chalcopyrite AgFeSe2 [No. 122]
functional: vdW-DF2
remark: in its own antiferromagnetic order
net spin moment: 0.0 μB per atom

Co2SiO4 [Pnma]
functional: PBE+D3
remark: D3 may have made this false
heat of formation: -1.5 eV per atom
measured: formation enthalpy = -353 kcal/mol, or -2.19 eV/atom (single crystal, 298 K)